PBEsol gives MoPtNi<sub>2</sub>(1 0 0) surface in I4/mmm, No. 139 (t<sub>film</sub> = 3.7 Å) a density of states within about 0.2 eV of the Fermi energy of 1.586 states/eV per atom.
r2SCAN+rVV10 predicts that the (110) surface of TaNbCo in Fmmm (8.5 Å film) has a density of states within about 0.2 eV of the Fermi energy of 1.031 states/eV per atom.